Q: What does r2SCAN give for NbVO5 in Ama2?
A: The maximum first-shell bond length around vanadium is 1.704 angstrom.

Task: estimate the r2SCAN result for CrB-type vanadium monoboride (uniaxial [010] strain of -0.8%).
Answer: maximum first-shell bond length around vanadium 2.299 angstrom and mean lateral strain ε_lat 0.115 %

Task: estimate the HSE06 result for MgV2O6 in C2/m (-2.4% biaxial strain in the (010) plane).
Answer: maximum first-shell bond length around vanadium 1.990 angstrom

Q: What does r2SCAN give for TaVGa2 in #38 ((001) in-plane biaxial strain of -0.8%)?
A: The maximum first-shell bond length around vanadium is 3.293 angstrom.